DFT results

formula	space group	functional	remark	CBM effective mass [mₑ]
TiPtS2Se2	Cm	rev-vdW-DF2	doubtful: the gap is so narrow that the bands may be inverted	0.40
GeHfO4	C222_1	TASK	-	0.85
ordered AgNa0.5Li0.5ZnSe2	C222	r2SCAN	-	0.21
K2SrPb2Se4	C2/m	r2SCAN	-	0.32
Ga2AlP2As	Imm2	AM05	doubtful	0.37
GeCd2Zn3O6	R3	r2SCAN	-	2.02
ordered RbLiMg0.5Zn0.5Se2	C222	r2SCAN+D3(BJ)-ATM	-	0.25
CsPSO2	Immm	PBEsol+D3(BJ)	doubtful: it relaxed to a cell whose proportions differ from the given one's by over 8%	1.66